compound  symmetry  system  method  magnetization M [μ_B/atom]
BaMn3As3  P63/m, No. 176  (0001) face, 6.1 Å film  GGA-PBEsol  0.67